optB86b-vdW gives a freestanding sheet of TaFeTe<sub>2</sub> in P3m1 (1L) a density of states N(E) averaged over approximately E<sub>F</sub> ± 0.2 eV of 0.534 states/eV per atom, a spin polarisation of the electronic states near the Fermi level of -46.45 % and a maximum local spin moment of 0.897 Bohr magnetons.
HSE12s predicts that the (10-10) HfAgZn surface in P-62m (t<sub>film</sub> = 20.1 Å) has a density of states N(E) averaged over approximately E<sub>F</sub> ± 0.2 eV of 0.599 states/eV per atom.
r2SCAN gives the (001) Cs<sub>2</sub>HgBr surface in Cmcm (t<sub>film</sub> = 10.3 Å) a density of states N(E) averaged over approximately E<sub>F</sub> ± 0.2 eV of 0.489 states/eV per atom.
r2SCAN predicts that the (100) surface of BaIrNiAs2 in I-4m2 (6.0 Å film) has a density of states N(E) averaged over approximately E<sub>F</sub> ± 0.2 eV of 0.288 states/eV per atom.
HISS predicts that the (10-10) SrAu<sub>6</sub>Ge surface in R-3m (t<sub>film</sub> = 9.9 Å) has a density of states N(E) averaged over approximately E<sub>F</sub> ± 0.2 eV of 0.250 states/eV per atom.
HSE06 gives Mg2Hf2Pt3 in R-3m a density of states N(E) averaged over approximately E<sub>F</sub> ± 0.2 eV of 0.312 states/eV per atom.
LDA predicts that the (0001) surface of BaMg3 in P63/mmc (8.1 Å film) (remark: doubtful) has a density of states N(E) averaged over approximately E<sub>F</sub> ± 0.2 eV of 1.100 states/eV per atom.
HSE06 gives ThPtIn in P-62m a density of states N(E) averaged over approximately E<sub>F</sub> ± 0.2 eV of 0.326 states/eV per atom.
MGGAC predicts that SmTlS2 in R-3m has a density of states N(E) averaged over approximately E<sub>F</sub> ± 0.2 eV of 1.204 states/eV per atom, a ⟨v<sub>F</sub>⟩ of 0.879 10⁵ m/s, a spin polarisation of the electronic states near the Fermi level of 93.73 % and a maximum local spin moment of 4.999 Bohr magnetons.
PBEsol+SOC gives rock-salt neptunium monosulfide a density of states N(E) averaged over approximately E<sub>F</sub> ± 0.2 eV of 2.609 states/eV per atom, a maximum local spin moment of 2.892 Bohr magnetons and a highest atom-resolved orbital moment m<sub>L</sub> in absolute value of 2.736 Bohr magnetons. In experiments on it, the ordered moment is 0.9 μB (NaCl type, for Np).
r2SCAN gives the (001) surface of SrMg2Rh in Cmcm (12.0 Å film) a density of states N(E) averaged over approximately E<sub>F</sub> ± 0.2 eV of 0.419 states/eV per atom.
rVV10 gives Hf<sub>3</sub>Te<sub>2</sub> in I4/mmm a density of states N(E) averaged over approximately E<sub>F</sub> ± 0.2 eV of 0.564 states/eV per atom.
r2SCAN+rVV10 gives the (100) surface of Y4Al2O in I4/mmm (4.5 Å film) a density of states N(E) averaged over approximately E<sub>F</sub> ± 0.2 eV of 0.781 states/eV per atom.
r2SCAN+SOC gives the (101) ScPd<sub>5</sub>Zn<sub>4</sub> surface in P4/mmm (t<sub>film</sub> = 9.3 Å) (remark: doubtful) a density of states N(E) averaged over approximately E<sub>F</sub> ± 0.2 eV of 0.349 states/eV per atom.
r2SCAN predicts that the (001) LaSn surface in Cmcm (t<sub>film</sub> = 8.8 Å) has a density of states N(E) averaged over approximately E<sub>F</sub> ± 0.2 eV of 0.722 states/eV per atom.
SOGGA predicts that the (100) Cu<sub>3</sub>SbTe<sub>4</sub> surface in I-42m (t<sub>film</sub> = 15.1 Å) has a density of states N(E) averaged over approximately E<sub>F</sub> ± 0.2 eV of 0.537 states/eV per atom.